DFT results

Hg4As3P5 (P1) / r2SCAN+rVV10 / formation energy per atom: 0.0 eV atom⁻¹
HfMnO₃ (R3̄, rhombohedral) / r2SCAN+U / formation energy per atom: -3.1 eV atom⁻¹